First-principles data

Compound & Symmetry & Case & Method & Result \\
\hline
C2H4Sb4 & Cc & under 3 GPa & r2SCAN+D3(BJ) & volume 16 Å³ per atom \\
La2Hf2O5Se2 & I4/mmm & - & r2SCAN & mean electron mass 0.60 electron masses \\